First-principles data

[HSE06 hybrid DFT] GdCsSeS in P2/m, SL with (m, n) = (1, 1): net magnetic moment μ = 1.75 Bohr magnetons per atom
[mBEEF] LaGdTa2O8 in P2, 1 + 1 superlattice: net magnetic moment μ = 0.58 Bohr magnetons per atom
[HISS] PtPdNiAl in Pmmm: net magnetic moment μ = 0.23 Bohr magnetons per atom
[r2SCAN meta-GGA] RhCoZr4 in P4/mmm, SL with (m, n) = (1, 1): net magnetic moment μ = 0.20 Bohr magnetons per atom
[DFT (PBEsol)] CoCuF4 in Cmmm, 1 + 1 superlattice: net magnetic moment μ = 0.67 Bohr magnetons per atom
[r²SCAN+rVV10] Ni3CoS4 in P-43m: net magnetic moment μ = 0.17 Bohr magnetons per atom
[r2SCAN meta-GGA] FeCl2, sheet, two layers, turned 180°, Cl over Cl: net magnetic moment μ = 1.33 Bohr magnetons per atom
[HSE06 hybrid DFT] Bi2CuFe3Sb2Te4 in Pm, SL with (m, n) = (1, 1) (remark: not the ground state): net magnetic moment μ = 0.75 Bohr magnetons per atom
[PBEsol+SOC] AlCo2Ta in Fm-3m: net magnetic moment μ = 0.49 Bohr magnetons per atom; vs experiment: saturation moment per atom 0.375 μB (L2_1)
[DFT (PBEsol)] Co4CuAg in P4/nmm, 2 + 2 superlattice: net magnetic moment μ = 1.03 Bohr magnetons per atom
[DFT-LDA] Pt2NdSiGe in I4mm, SL with (m, n) = (1, 1): net magnetic moment μ = 0.69 Bohr magnetons per atom
[r2SCAN meta-GGA] paramontroseite vanadium(IV) oxide: net magnetic moment μ = 0.33 Bohr magnetons per atom
[optPBE-vdW] Sc2Ti2GaGe in P4mm, 1 + 1 superlattice: net magnetic moment μ = 0.11 Bohr magnetons per atom
[optB88-vdW] TaNbRu2Co2Al2 in P-4m2, 2 + 2 superlattice: net magnetic moment μ = 0.23 Bohr magnetons per atom
[MS-PBEl] Sn4MnOs in I422: net magnetic moment μ = 0.48 Bohr magnetons per atom
[r2SCAN meta-GGA] Pt6CoFe in R-3m, SL with (m, n) = (2, 2): net magnetic moment μ = 0.96 Bohr magnetons per atom
[DFT-LDA] Pd2Pt2NiCu3 in P4/mmm, 2 + 2 superlattice: net magnetic moment μ = 0.17 Bohr magnetons per atom
[DFT (PBEsol)] FeCo2Ir2ZnGa2 in P4/mmm, 2 + 2 superlattice: net magnetic moment μ = 0.59 Bohr magnetons per atom
[DFT-LDA] VHfSe4 in P-3m1: net magnetic moment μ = 0.18 Bohr magnetons per atom
[HSE06 hybrid DFT] Co4Ag2AlSn in P4/mmm, 1 + 1 superlattice: net magnetic moment μ = 0.83 Bohr magnetons per atom
[DFT (PBEsol)] Pd3Sc2Sm in P4/mmm: net magnetic moment μ = 1.00 Bohr magnetons per atom
[DFT (PBEsol)] FeRu2Sc3 in P4/mmm: net magnetic moment μ = 0.24 Bohr magnetons per atom
[optB88-vdW] Ti5Cr in P-62m: net magnetic moment μ = 0.36 Bohr magnetons per atom
[DFT (PBEsol)] LaAmI6 in P-6, 1 + 1 superlattice: net magnetic moment μ = 0.75 Bohr magnetons per atom
[PBEsol+SOC] AuAgCe2Ge2 in P3m1, SL with (m, n) = (1, 1): net magnetic moment μ = 0.32 Bohr magnetons per atom
[r²SCAN0] MnCrO4 in Cmcm (remark: not the ground state): net magnetic moment μ = 0.83 Bohr magnetons per atom; vs experiment: Mn0.5Cr0.5O2 (alloy, orthorhombically distorted rutile, CaCl2 type, Pnnm): saturation moment per atom 0.107 μB
[DFT (PBEsol)] NiFeTa3 in Cmmm, SL with (m, n) = (1, 1): net magnetic moment μ = 0.29 Bohr magnetons per atom
[DFT (PBEsol)] Ga2CoMgSr in P4/mmm (remark: doubtful): net magnetic moment μ = 0.04 Bohr magnetons per atom
[r²SCAN+rVV10] PbTi3 in Pm-3n: net magnetic moment μ = 0.86 Bohr magnetons per atom
[PBEsol+U+SOC] americium(III) oxychloride in P4/nmm: net magnetic moment μ = 1.86 Bohr magnetons per atom
[WC] Eu2HFCl2 in P-4m2, SL with (m, n) = (1, 1): net magnetic moment μ = 2.33 Bohr magnetons per atom
[r2SCAN meta-GGA] Pt2NiCo in Pmmm, SL with (m, n) = (2, 2): net magnetic moment μ = 0.93 Bohr magnetons per atom